At the r2SCAN+SOC level, Cs2AgTlCl6 (space group Fm-3m) shows a formation energy from the elements of -1.48 eV per atom. According to DFT-r2SCAN, TaW2Ti (space group Pm) has a formation energy from the elements of -0.03 eV per atom. At the r2SCAN+SOC level, RuRhPt2Al4 (space group P4mm) shows a formation energy from the elements of -0.99 eV per atom. According to vdW-DF2, Ti2MoZn (space group Fm-3m, #225) has a formation energy from the elements of -0.14 eV per atom. At the DFT-PBEsol level, antiperovskite La3InO (space group Pm-3m) shows a formation energy from the elements of -1.49 eV per atom. According to r2SCAN+SOC, Na2InScSeS3 (space group Pm) has a formation energy from the elements of -1.52 eV per atom. According to DFT (LDA), In2Ga3N5 (space group Imm2, #44) (remark: doubtful: it includes the strain energy of another functional's geometry) has a formation energy from the elements of -0.51 eV per atom. At the DFT-PBEsol level, TiZr2Si2 (space group P4/mbm, #127) shows a formation energy from the elements of -0.92 eV per atom. At the DFT-HSE06 level, Sc2AuZn (space group P4/mmm, #123) shows a formation energy from the elements of -0.66 eV per atom. At the MS-B86bl level, NbMo2Si6 (space group C222) shows a formation energy from the elements of -0.46 eV per atom. According to MACE-MPA-0 (machine-learned potential), Cu3Ir4Sn2 (space group P-3m1) has a formation energy from the elements of 0.04 eV per atom. At the SevenNet-0 (machine-learned potential) level, eta-AuSn4 (space group Ccce, #68) shows a formation energy from the elements of -0.10 eV per atom. In the lab, AuSn4 (η, PtSn4 type, Aea2) shows a formation enthalpy of -0.0819 eV/atom. According to PET-MAD-S 1.6 (machine-learned potential), CsKLi2Se2 (space group P4mm, #99) has a formation energy from the elements of -1.39 eV per atom. According to RPA@r2SCAN, CaAuF5 (space group P-1, #2) (remark: doubtful: it includes the strain energy of another functional's geometry) has a formation energy from the elements of -2.30 eV per atom. At the PET-MAD-S 1.6 (machine-learned potential) level, Mo3RuN4 (space group P-3m1, #164) shows a formation energy from the elements of -0.27 eV per atom. According to LAK, RbCdIrBrCl5 (space group P1) (remark: doubtful: it includes the strain energy of another functional's geometry) has a formation energy from the elements of -1.35 eV per atom. At the DFT-HSE06 level, Ag2ZnSiSe2S2 (space group C2, #5) shows a formation energy from the elements of -0.56 eV per atom. According to DFT-HSE06, NaLiSn2F6 (space group R3, #146) has a formation energy from the elements of -2.54 eV per atom. At the DFT-HSE06 level, La2Y4SnSiC2 (space group I4/mmm, #139) shows a formation energy from the elements of -0.58 eV per atom. According to DFT-r2SCAN, Pd4Al7In (space group P-43m, #215) has a formation energy from the elements of -0.59 eV per atom. At the DFT-HSE06 level, RuMo2Al (space group Ama2, #40) (remark: doubtful: it includes the strain energy of another functional's geometry) shows a formation energy from the elements of -0.23 eV per atom. According to r2SCAN+rVV10, Mo3STe5 (space group P3m1, #156) has a formation energy from the elements of -0.22 eV per atom. According to DFT-PBEsol, stannite Cu2HgGeS4 has a formation energy from the elements of -0.34 eV per atom. At the DFT-r2SCAN level, HfSi2C3 (space group Imm2, #44) shows a formation energy from the elements of -0.21 eV per atom.